Calculated properties

Al3AsSb2 (I-4m2) by DFT-LDA → frequency of the lowest Γ-point optical mode (negative values denote imaginary frequencies) 59.88 cm-1
PtPdGeSi (Pm), ε_biax = +1% in the (010) plane by DFT (PBEsol) → mean atomic volume 15.5 Å³/atom
TiCrCo4 (F-43m), ε_biax = -1.5% in the (001) plane by DFT (PBEsol) → DOS within ~0.2 eV of EF 1.512 states/eV per atom, near-EF spin polarization -10.84 %, largest local magnetic moment (spin contribution) 2.526 μ_B
Pt2NiCu3 (P-3m1), ε_biax = +1% in the (0001) plane by EAM (force field) → strain energy per atom 2.024 meV atom⁻¹, average in-plane normal stress (+ tensile, − compressive) 2.536 GPa
Al2TaNbO8 (Pnc2), +0.75% biaxial strain in the (100) plane by DFT (PBEsol) → mh* (harmonic average over directions) 1.443 m₀, strain energy per atom 1.302 meV atom⁻¹, average in-plane normal stress (+ tensile, − compressive) 3.059 GPa
NaGeI3 (Pm-3m) by PET-OMat-S (machine-learned potential) → enthalpy of formation -0.66 eV/atom
SrCaMnF6 (Aea2) by PBE+U → unit cell dimension a 5.622 Å, unit-cell parameter b 5.618 Å, cell length c 16.66 Å
HfVN2 (P4/mmm) by WC (remark: doubtful) → near-EF spin polarization 36.57 %, largest local magnetic moment (spin contribution) 0.790 μ_B
La2GaInO6 (R-3) by MACE-MPA-0 (machine-learned potential) → elastic stiffness constant C11 230.2 GPa, elastic stiffness constant C12 141.1 GPa, elastic stiffness constant C13 85.68 GPa, elastic stiffness constant C33 234.7 GPa, elastic stiffness constant C44 21.73 GPa
Sr2CuO2Br2 (I4/mmm), +2.25% uniaxial strain along [001] by PBE+D3(BJ) (remark: doubtful) → axial stress under uniaxial loading (tensile positive) 0.423 GPa
fluorite-type barium bromide (Fm-3m) by DFT (PBEsol) → total (electronic + ionic) dielectric constant 7.9
RuNi2Si6 (P-3m1) by DFT (PBE) → mean atomic volume 14.1 Å³/atom
niobium(V) oxide (I4/mmm) by HSE06@PBE → calculated band gap Eg 2.92 eV [experiment: Nb2O5 (U3O8 type): band gap = 3.3 eV]
NaBi (P4/mmm) by DFT (PBE) → frequency of the lowest Γ-point optical mode (negative values denote imaginary frequencies) 98.28 cm-1
AgCuAl4 (P4/mmm) by PET-OMAD-S (machine-learned potential) → frequency of the lowest Γ-point optical mode (negative values denote imaginary frequencies) 65.23 cm-1
ordered As2S1.5Te1.5 (Immm) by DFT-LDA → mean atomic volume 21.8 Å³/atom